Calculated properties

Calculations on the As(N)-V(N) associate in α-GaN (net spin 1 μB at charge +2 and 0 μB at charge +1) with HSE06 hybrid DFT (remark: one charge is never the lowest (negative U); such barriers missed their lab check, and real ones can be far lower) yield a classical electron capture barrier at charge +2 from the configuration coordinate diagram of 1.15 eV, a Marcus activation energy for electron capture by the defect in charge state +2 of 1.54 eV, a classical barrier to hole trapping by the defect in charge state +1, from configuration-coordinate curves of 0.01 eV and an activation barrier for capture of a hole at charge +1, Marcus model of 0.02 eV.
Calculations on a Ru(Ti) center in rutile O2Ti (space group P42/mnm) (net spin 3 μB at charge +1 and 2 μB at charge 0, in a metastable form at charge +1) with HISS (remark: depends on the cell's size; the host also self-traps holes; such barriers missed their lab check, and real ones can be far lower) yield a classical barrier to hole trapping by the defect in charge state 0, from configuration-coordinate curves of 0.26 eV and an activation barrier for capture of a hole at charge 0, Marcus model of 0.23 eV.
Calculations on an O(i) center in monoclinic Ga2O3 (net spin 1 μB at charge +1 and 0 μB at charge 0) with HSE06 hybrid DFT (remark: the host also self-traps holes; such barriers missed their lab check, and real ones can be far lower) yield a classical barrier to hole trapping by the defect in charge state 0, from configuration-coordinate curves of 0.00 eV and an activation barrier for capture of a hole at charge 0, Marcus model of 0.00 eV.
Calculations on a Tc(Al) center in sapphire (Al2O3) (net spin 2 μB at charge 0 and 1 μB at charge -1) with DD-r2SCAN (remark: such barriers missed their lab check, and real ones can be far lower) yield a classical electron capture barrier at charge 0 from the configuration coordinate diagram of 1.39 eV and a Marcus activation energy for electron capture by the defect in charge state 0 of 1.33 eV.